First-principles data

When a missing oxygen atom near the interface of o-HfO2(100) on a-SiO2 (0.3 Å into the orthorhombic HfO2 from interface 2, at a site bonded to 2 Hf + 1 Si, Fermi level at the VBM of orthorhombic HfO2, against O2 molecules) is calculated with HSE06 (remark: one site in one model; a nearby site is lower; a lower state of another sort isn't counted; not checked against measurements), the E^f (q = +1) is 3.08 eV.

We ran ωB97M-V//r2SCAN+rVV10 on the ligand transfer O* + Hacnac → O-H* + acnac* (acnac = 4-iminopent-2-en-2-olate), which hands acnac to a top Ti atom (originally bonded to 5 O) on bare rutile TiO2(110) (1.15 nm² cell) (remark: not checked against measurements; sensitive to the slab's thickness) and found that its reaction barrier with respect to the adsorbed reactant is 0.82 eV, its transition state energy with respect to the separated reactants is -1.37 eV and its backward reaction barrier is 0.52 eV.

We ran PBEsol on Zn diffusion along the (10-12)[1-210] symmetric tilt grain boundary in hcp Ru (remark: the same calculation in r2SCAN missed its lab check) and found that its energy penalty for substitutional occupancy by Zn relative to its most stable state there is 0.00 eV, its energy of the Zn_Ru–v_Ru pair above the most favourable Zn configuration there is 1.45 eV and its relative energy of the Zn interstitial or interstitialcy, referenced to the most stable Zn state there is 3.88 eV.

We ran ωB97X-D3(BJ) on the protonolysis reaction Rh(CH3O)2F4(g) + CH3OH(g) → Rh(CH3O)3F3(g) + HF(g) and found that its entropy of activation ΔS‡ at 298 K and 1 bar for the quartet path, measured from the separated reactants is -134.8 J/(mol K) and its zero-point vibrational energy contribution to the activation enthalpy from separated reactants, quartet path is -3.5 kJ/mol.